{"formula": "TlYTe2", "sg": "R-3m", "xc": "r²SCAN+rVV10", "elastic stiffness constant C11 [GPa]": 64.7, "elastic stiffness constant C12 [GPa]": 17.6, "elastic stiffness constant C13 [GPa]": 25.4, "elastic stiffness constant C33 [GPa]": 58.3, "elastic stiffness constant C44 [GPa]": 29.6, "elastic stiffness constant C14 [GPa]": 12.7}
{"formula": "Ti5TaC6", "sg": "C2/m", "xc": "r2SCAN", "elastic stiffness constant C11 [GPa]": 554, "elastic stiffness constant C12 [GPa]": 136, "elastic stiffness constant C13 [GPa]": 137, "elastic stiffness constant C22 [GPa]": 555, "elastic stiffness constant C23 [GPa]": 139, "elastic stiffness constant C33 [GPa]": 551}
{"formula": "Sc3Pt4Al", "sg": "P4/mmm", "xc": "r2SCAN", "elastic stiffness constant C11 [GPa]": 189, "elastic stiffness constant C12 [GPa]": 144, "elastic stiffness constant C13 [GPa]": 136, "elastic stiffness constant C33 [GPa]": 239, "elastic stiffness constant C44 [GPa]": 62.0, "elastic stiffness constant C66 [GPa]": 64.7}
{"formula": "wurtzite LiBr", "xc": "r2SCAN", "elastic stiffness constant C11 [GPa]": 30.9, "elastic stiffness constant C12 [GPa]": 17.1, "elastic stiffness constant C13 [GPa]": 15.2, "elastic stiffness constant C33 [GPa]": 32.5, "elastic stiffness constant C44 [GPa]": 6.9}
{"formula": "NaBH4", "sg": "P42/nmc", "xc": "r2SCAN", "elastic stiffness constant C11 [GPa]": 44.2, "elastic stiffness constant C12 [GPa]": 7.7, "elastic stiffness constant C13 [GPa]": 12.0, "elastic stiffness constant C33 [GPa]": 49.1, "elastic stiffness constant C44 [GPa]": 9.9, "elastic stiffness constant C66 [GPa]": 8.9}
{"formula": "Y3CBi", "sg": "Cmmm", "xc": "r2SCAN", "elastic stiffness constant C11 [GPa]": 134, "elastic stiffness constant C12 [GPa]": 30.5, "elastic stiffness constant C13 [GPa]": 31.8, "elastic stiffness constant C22 [GPa]": 155, "elastic stiffness constant C23 [GPa]": 28.2, "elastic stiffness constant C33 [GPa]": 169}
{"formula": "NiSiAsP2", "sg": "Cm", "xc": "r2SCAN", "elastic stiffness constant C44 [GPa]": 50.7, "elastic stiffness constant C55 [GPa]": 81.3, "elastic stiffness constant C66 [GPa]": 43.1, "elastic stiffness constant C15 [GPa]": 2.9, "elastic stiffness constant C25 [GPa]": -11.6, "elastic stiffness constant C35 [GPa]": 3.9}
{"formula": "C19H24Cl2N2O9", "sg": "P1", "xc": "r²SCAN+rVV10", "elastic stiffness constant C11 [GPa]": 16.5, "elastic stiffness constant C12 [GPa]": 12.7, "elastic stiffness constant C13 [GPa]": 9.5, "elastic stiffness constant C22 [GPa]": 21.3, "elastic stiffness constant C23 [GPa]": 12.2, "elastic stiffness constant C33 [GPa]": 24.6}
{"formula": "MgIn3Bi", "sg": "P-1", "xc": "r²SCAN+rVV10", "elastic stiffness constant C45 [GPa]": 1.2, "elastic stiffness constant C46 [GPa]": 1.1, "elastic stiffness constant C56 [GPa]": 5.3}
{"formula": "Ti2AlN", "sg": "R-3m", "xc": "r2SCAN", "elastic stiffness constant C11 [GPa]": 337, "elastic stiffness constant C12 [GPa]": 66.7, "elastic stiffness constant C13 [GPa]": 87.8, "elastic stiffness constant C33 [GPa]": 307, "elastic stiffness constant C44 [GPa]": 96.9, "elastic stiffness constant C14 [GPa]": 37.2}
{"formula": "BaZrSe3", "sg": "Pnma", "xc": "r²SCAN+rVV10", "elastic stiffness constant C44 [GPa]": 33.5, "elastic stiffness constant C55 [GPa]": 28.4, "elastic stiffness constant C66 [GPa]": 42.1}
{"formula": "Pr3GeO5(PO4)", "sg": "P21/c", "xc": "r2SCAN", "elastic stiffness constant C46 [GPa]": -4.1}